DFT results

- appearance of Cl⁺ from gaseous LaCl2Br under electron impact (co-products: LaClBr + 2 e⁻): B2GP-PLYP-D3(BJ)//ωB97X-D3(BJ) (remark: not checked against measurements) thermochemical threshold at 0 K 18.12 eV
- gas-phase dissociative ionization e⁻ + Mo(O)MeCl → MoMeCl⁺ + O + 2 e⁻: ωB97M-V//ωB97X-D3(BJ) (remark: not checked against measurements; unsure, as CCSD(T) disagrees) thermochemical threshold at 0 K 14.52 eV